{"formula": "charge-compensated Be-doped tetragonal HfO2 (P42/nmc) with Be on 3.12% of cation sites and vacancies on 1.56% of O sites", "case": "on a (111) polar-phase template at -2% epitaxial strain, in its own energetically favored orientation, one Hf31BeO63 quasirandom configuration", "xc": "r2SCAN+rVV10", "remark": "the tetragonal cell is distorted, and is tetragonal only on average", "mean Born effective charge on Be atoms [e]": 2.05, "mean Born effective charge on Hf atoms [e]": 5.18, "mean Born effective charge on O atoms [e]": -2.58}